{"formula": "BiP", "sg": "#160", "xc": "DFT (PBE)", "volume per atom [Å3/atom]": 26.3}
{"formula": "GeSi6C", "sg": "Pm", "xc": "PET-OMat-S (machine-learned potential)", "volume per atom [Å3/atom]": 17.9}
{"formula": "HfTi2V2N5", "sg": "#160", "case": "-0.8% biaxial strain parallel to (0001)", "xc": "GFN1-xTB (tight binding)", "remark": "doubtful: it relaxed to a cell whose proportions differ from the given one's by over 8%", "elastic strain energy [meV atom⁻¹]": 1.582, "average in-plane stress (tensile positive) [GPa]": -4.051}
{"formula": "NbMo", "sg": "#10", "xc": "r2SCAN meta-GGA", "cell length a [Å]": 2.819, "length of lattice vector b [Å]": 4.533, "c lattice constant [Å]": 7.849, "mass per unit volume [g/cc]": 9.383, "mean nearest-neighbour distance [Å]": 2.714, "β (conventional cell) [degrees]": 90.28}
{"formula": "Ga4Se3Te3", "case": "sheet, on the lattice of Sb4Se3Te3", "xc": "revTPSS", "remark": "doubtful: a control may not isolate what it is meant to, or may not be quite as described", "valence band maximum below the vacuum level [eV]": 5.26}
{"formula": "NaLaTi2O6", "sg": "#121", "case": "+2.4% biaxial strain parallel to (100)", "xc": "GW (G0W0@PBE)", "calculated band gap [eV]": 3.26}
{"formula": "BaB6", "sg": "#221", "xc": "PET-OMat-S (machine-learned potential)", "remark": "without LO-TO splitting", "highest optical phonon frequency at Γ [1/cm]": 1077}
{"formula": "HfSnC2", "sg": "#8", "xc": "DFT (PBE)", "calculated band gap [eV]": 1.79}